First-principles data

Compound; Space group; Theory; Result
orthorhombic Sc4CoGe8; Pmm2, #25; DFT (r2SCAN); "nearest-neighbour Co–Ge distance 2.24 Å; nearest-neighbour Ge–Ge distance 2.53 Å; nearest-neighbour Sc–Ge distance 2.82 Å"
KNO; C2/m; DFT (r2SCAN); "⟨q_Bader⟩(K) 0.86 e; ⟨q_Bader⟩(N) -0.03 e; ⟨q_Bader⟩(O) -0.83 e"